According to r2SCAN, a (101)-oriented Sc3Ni surface [Pnma] (NSP calculation) has a surface energy σ of 1.44 J/m^2.
According to PBEsol, a (111)-oriented CaPt2Sn3 surface [Pn-3m] has a surface energy σ of 0.79 J/m^2.
At the r2SCAN level, a (11-23)-oriented ScAuGe surface [P6_3mc] shows a surface energy σ of 1.35 J/m^2.
According to r2SCAN, a (221)-oriented Ac3AlN surface [Pm-3m] has a surface energy σ of 0.86 J/m^2.
According to r²SCAN+rVV10, the (20-5) surface of Ra6AgS5 [P21/m] has a surface energy σ of 0.43 J/m^2.
According to r2SCAN, a (12-32)-oriented Mg3TeSe2 surface [P-3m1] has a surface energy σ of 0.46 J/m^2.
At the r2SCAN level, a (10-10)-oriented Pt3Sn surface [P6_3/mmc] shows a surface energy σ of 1.35 J/m^2.
According to r2SCAN, a (0001)-oriented Mo3N3H surface [P-3m1] has a surface energy σ of 0.20 J/m^2.
According to r2SCAN, a (10-10)-oriented LuMo(PO4)3 surface [R3c] has a surface energy σ of 0.87 J/m^2.
According to r²SCAN+rVV10, a (20-1)-oriented InGa4As5 surface [P2_1] has a surface energy σ of 0.71 J/m^2.
At the r2SCAN level, a (010)-oriented ScCoGa surface [Pnma] shows a surface energy σ of 1.63 J/m^2.
At the r²SCAN+rVV10 level, a (102)-oriented chalcopyrite InGaAs2 surface shows a surface energy σ of 0.76 J/m^2.
At the r2SCAN level, a (101)-oriented MnGaAl2 surface [I4/mmm] shows a surface energy σ of 1.19 J/m^2.
At the r2SCAN level, the (101) surface of Ti3GeO8 [C222] shows a surface energy σ of 0.79 J/m^2.
According to r2SCAN, a (210)-oriented CsGa(NH2)F3 surface [P2_12_12_1] has a surface energy σ of 0.15 J/m^2.
According to r²SCAN+rVV10, the (012) surface of K2PbSnI2Cl4 [P21/c] has a surface energy σ of 0.23 J/m^2.